DFT results

According to r2SCAN+rVV10, Mg<sub>3</sub>TeSe<sub>2</sub> (space group Cc, monoclinic) (at 300 kelvin) has a κ<sub>lat</sub> (a axis) of 10 W/(m·K), a b-axis lattice thermal conductivity of 8.7 W/(m·K) and a lattice thermal conductivity along the c axis of 10 W/(m·K).
At the r2SCAN level, BaCaMg2Ge2 (space group P-3m1) (at 300 K) (remark: metallic, and in good metals electrons carry most of the heat; the lattice part leaves out scattering by electrons, so may be too high) shows a κ<sub>lat</sub> (a axis) of 1.4 W/(m·K), a b-axis lattice thermal conductivity of 1.4 W/(m·K) and a lattice thermal conductivity along the c axis of 0.72 W/(m·K).
At the r2SCAN+rVV10 level, ZnIn2Se2S2 (space group C2) (at 300 K) shows a κ<sub>lat</sub> (a axis) of 6.3 W/(m·K), a b-axis lattice thermal conductivity of 6.1 W/(m·K) and a lattice thermal conductivity along the c axis of 5.8 W/(m·K).
At the r2SCAN level, Mg<sub>4</sub>SnSi (space group R-3m, rhombohedral) (at 600 kelvin) shows a lattice thermal conductivity (k<sub>L</sub>) of 2.6 W/(m·K), an isotopically pure lattice thermal conductivity of 2.6 W/(m·K), a lattice thermal conductivity κ<sub>L</sub> for 100 nm grains of 2.0 W/(m·K), a phonon thermal diffusivity of 1.5 mm²/s, a constant-volume volumetric heat capacity ρc_v of 1.73 MJ/(m³ K) and a heat-capacity-weighted relative anharmonic linewidth (% of phonon frequency) of 3.5.
At the r2SCAN level, AgZnIrF<sub>6</sub> (space group P-31c, trigonal) (at 300 kelvin) shows a lattice thermal conductivity (k<sub>L</sub>) of 1.6 W/(m·K), an isotopically pure lattice thermal conductivity of 1.6 W/(m·K), a lattice thermal conductivity κ<sub>L</sub> for 100 nm grains of 1.4 W/(m·K), a phonon thermal diffusivity of 0.63 mm²/s, a constant-volume volumetric heat capacity ρc_v of 2.48 MJ/(m³ K) and a heat-capacity-weighted relative anharmonic linewidth (% of phonon frequency) of 4.0.
At the r2SCAN+rVV10 level, Ga<sub>2</sub>TeSe<sub>2</sub> (space group I4<sub>1</sub>md, tetragonal) (at 600 kelvin) shows a κ<sub>lat</sub> (a axis) of 1.5 W/(m·K), a b-axis lattice thermal conductivity of 1.5 W/(m·K) and a lattice thermal conductivity along the c axis of 1.4 W/(m·K).
According to r2SCAN, Sc2IrO6 (space group P42/mnm) (at 600 K) has a lattice thermal conductivity (k<sub>L</sub>) of 6.2 W/(m·K), an isotopically pure lattice thermal conductivity of 6.2 W/(m·K), a lattice thermal conductivity κ<sub>L</sub> for 100 nm grains of 4.5 W/(m·K), a phonon thermal diffusivity of 1.9 mm²/s, a constant-volume volumetric heat capacity ρc_v of 3.28 MJ/(m³ K) and a heat-capacity-weighted relative anharmonic linewidth (% of phonon frequency) of 3.8.
According to r2SCAN, SrPd(PO<sub>4</sub>)<sub>2</sub> (space group C2/c, monoclinic) (at 600 kelvin) has a lattice thermal conductivity (k<sub>L</sub>) of 1.9 W/(m·K), an isotopically pure lattice thermal conductivity of 1.9 W/(m·K), a lattice thermal conductivity κ<sub>L</sub> for 100 nm grains of 1.7 W/(m·K), a phonon thermal diffusivity of 0.67 mm²/s, a constant-volume volumetric heat capacity ρc_v of 2.84 MJ/(m³ K) and a heat-capacity-weighted relative anharmonic linewidth (% of phonon frequency) of 4.8.
At the r2SCAN level, Sr<sub>3</sub>Al<sub>2</sub>O<sub>6</sub> (space group I4/mmm, tetragonal) (at 600 kelvin) shows a lattice thermal conductivity (k<sub>L</sub>) of 4.6 W/(m·K), an isotopically pure lattice thermal conductivity of 4.6 W/(m·K), a lattice thermal conductivity κ<sub>L</sub> for 100 nm grains of 3.9 W/(m·K), a phonon thermal diffusivity of 1.5 mm²/s, a constant-volume volumetric heat capacity ρc_v of 3.00 MJ/(m³ K) and a heat-capacity-weighted relative anharmonic linewidth (% of phonon frequency) of 4.1.
According to r2SCAN, Sr<sub>3</sub>TeO<sub>6</sub> (space group P2<sub>1</sub>/c, monoclinic) (at 600 kelvin) has a κ<sub>lat</sub> (a axis) of 1.2 W/(m·K), a b-axis lattice thermal conductivity of 1.2 W/(m·K) and a lattice thermal conductivity along the c axis of 1.3 W/(m·K).
According to r2SCAN, brookite (TiO<sub>2</sub>) (at 300 kelvin) has a lattice thermal conductivity (k<sub>L</sub>) of 5.5 W/(m·K), an isotopically pure lattice thermal conductivity of 5.5 W/(m·K), a lattice thermal conductivity κ<sub>L</sub> for 100 nm grains of 4.4 W/(m·K), a phonon thermal diffusivity of 1.9 mm²/s, a constant-volume volumetric heat capacity ρc_v of 2.86 MJ/(m³ K) and a heat-capacity-weighted relative anharmonic linewidth (% of phonon frequency) of 3.7. Experiment gives TiO2 (P42/mnm) a thermal conductivity of 8.4 W/(m K) (polycrystal, 300 K, sample density 4157 kg/m3).
According to r2SCAN+rVV10, Ba<sub>2</sub>ZnSi<sub>2</sub>S<sub>7</sub> (space group C2/c, monoclinic) (at 600 kelvin) has a κ<sub>lat</sub> (a axis) of 1.1 W/(m·K), a b-axis lattice thermal conductivity of 1.0 W/(m·K) and a lattice thermal conductivity along the c axis of 1.2 W/(m·K).
At the r2SCAN+rVV10 level, Sc<sub>4</sub>Te<sub>5</sub>S (space group C2/m, monoclinic) (at 600 kelvin) (remark: metallic, and in good metals electrons carry most of the heat; the lattice part leaves out scattering by electrons, so may be too high) shows a κ<sub>lat</sub> (a axis) of 1.1 W/(m·K), a b-axis lattice thermal conductivity of 1.8 W/(m·K) and a lattice thermal conductivity along the c axis of 0.85 W/(m·K).
According to r2SCAN+rVV10, K<sub>6</sub>Na<sub>3</sub>AlSb<sub>4</sub> (space group P6<sub>3</sub>/mmc, hexagonal) (at 300 kelvin) has a lattice thermal conductivity (k<sub>L</sub>) of 0.77 W/(m·K), an isotopically pure lattice thermal conductivity of 0.77 W/(m·K), a lattice thermal conductivity κ<sub>L</sub> for 100 nm grains of 0.62 W/(m·K), a phonon thermal diffusivity of 0.64 mm²/s, a constant-volume volumetric heat capacity ρc_v of 1.21 MJ/(m³ K) and a heat-capacity-weighted relative anharmonic linewidth (% of phonon frequency) of 3.4.
According to r2SCAN, Na<sub>2</sub>WTe<sub>4</sub>O<sub>12</sub> (space group C2/c, monoclinic) (at 300 kelvin) has a κ<sub>lat</sub> (a axis) of 1.4 W/(m·K), a b-axis lattice thermal conductivity of 1.0 W/(m·K) and a lattice thermal conductivity along the c axis of 1.2 W/(m·K).
According to r2SCAN+rVV10, V<sub>3</sub>WSe<sub>8</sub> (space group Cm, monoclinic) (at 300 kelvin) has a κ<sub>lat</sub> (a axis) of 2.1 W/(m·K), a b-axis lattice thermal conductivity of 31 W/(m·K) and a lattice thermal conductivity along the c axis of 17 W/(m·K).